At the DFT-r2SCAN level, actinium gallium oxide (Ac<sub>3</sub>Ga<sub>6</sub>O<sub>14</sub>) (P321) shows a states at the Fermi level per eV per atom of its element (Ga 4s) of 0.001, a states at the Fermi level per eV per atom of its element (Ga 4p) of 0.006, a states at the Fermi level per eV per atom of its element (Ac 6d) of 0.043, a states at the Fermi level per eV per atom of its element (Ac 5f) of 0.042 and a states at the Fermi level per eV per atom of its element (O 2p) of 0.69.
At the DFT-r2SCAN level, lithium platinum hydride (Li<sub>2</sub>PtH<sub>4</sub>) (I4/mmm) shows a mean electron mass of 0.38 m_e.